tungstenite (WS2) (P63/mmc, #194), tungsten-site chromium (Cr_W), Cr doping level: 12.5% by r2SCAN (remark: doubtful) → computed largest spacing between adjacent energy levels near the Fermi level 0.763 eV, computed ε(lowest unoccupied) − ε(highest occupied) 0.763 eV [expt.: undoped WS2 (P63/mmc): band gap = 1.4 eV (bulk, indirect)]
ZrTi3O8 (C222) by PBE+U → volume 13 A^3/atom